Calculated properties

r2SCAN+SOC gives electron carriers in SnPtCa2O6 [P21/c, monoclinic] a Seebeck coefficient S at T = 600 K and doping concentration 1e+18 cm⁻³ of -722 μV/K, a Seebeck coefficient S at T = 600 K and doping concentration 1e+19 cm⁻³ of -524 μV/K, a Seebeck coefficient S at T = 600 K and doping concentration 1e+20 cm⁻³ of -327 μV/K and a Seebeck coefficient S at T = 600 K and doping concentration 1e+21 cm⁻³ of -144 μV/K.
r2SCAN gives Sr2C3 [Fdd2, orthorhombic] an average longitudinal optical (LO) phonon energy of 49 meV.
r2SCAN+SOC gives LaAg2BiO2Se2 [P4mm] (remark: The undoped crystal's own electrons and holes change the coefficient by 10 μV/K or more up to 10¹⁸ per cm³ at 600 K and up to 10²⁰ at 900 K, and the second set's often at heavier doping and lower temperature too. Those values, of which some even have their sign reversed, hang on the gap, and on giving electrons and holes the same relaxation time. r2SCAN usually makes a gap too narrow. HSE06 gives these bands a gap of 0.92 eV) a Seebeck tensor component S_aa at 300 K without doping of -526 μV/K, a Seebeck tensor component S_aa at 600 K without doping of -289 μV/K, a Seebeck tensor component S_aa at 900 K without doping of -209 μV/K, a thermopower S (undoped, c direction, 300 K) of -767 μV/K, a thermopower S (undoped, c direction, 600 K) of -401 μV/K and a thermopower S (undoped, c direction, 900 K) of -264 μV/K.
r2SCAN gives InMnLa3S7 [P63, hexagonal] (temp. 600 K) a third-order anharmonic force in classically sampled thermal configurations as a percent of the harmonic force of 27, a four-phonon scattering as a percentage of all scattering of heat-carrying phonons of 10 and a percent of lattice heat conduction due to interband phonon tunneling of 34.
HSE06 predicts that Ba2Cu2Te2S [C2/m] has a high-frequency relative permittivity of 7.14, an optical index n of 2.67, a Δn of 0.106, a sub-gap reflectivity R of 0.207 and an optical polarizability of 30.5 Å³ per formula unit.
r2SCAN gives ZnY2O4 [C2/m, monoclinic] (temp. 300 K) a κ_L along a in a single 100 nm grain of 1.8 W m⁻¹ K⁻¹, a b-axis lattice thermal conductivity of a single 100 nm grain of 1.7 W m⁻¹ K⁻¹ and a lattice thermal conductivity along the c axis within a single 100 nm grain of 1.8 W m⁻¹ K⁻¹.
r2SCAN+SOC gives positive charge carriers (holes) in ordered Mg0.5Cd0.5Te [P-4m2, tetragonal] a Seebeck coefficient S at T = 300 K and doping concentration 1e+18 cm⁻³ of 509 μV/K, a Seebeck coefficient S at T = 300 K and doping concentration 1e+19 cm⁻³ of 315 μV/K, a Seebeck coefficient S at T = 300 K and doping concentration 1e+20 cm⁻³ of 141 μV/K and a Seebeck coefficient S at T = 300 K and doping concentration 1e+21 cm⁻³ of 42 μV/K.
r2SCAN+SOC gives electron carriers in AlInBaF6 [P3m1, trigonal] a Seebeck coefficient S at T = 900 K and doping concentration 1e+18 cm⁻³ of -763 μV/K, a Seebeck coefficient S at T = 900 K and doping concentration 1e+19 cm⁻³ of -565 μV/K, a Seebeck coefficient S at T = 900 K and doping concentration 1e+20 cm⁻³ of -368 μV/K and a Seebeck coefficient S at T = 900 K and doping concentration 1e+21 cm⁻³ of -181 μV/K.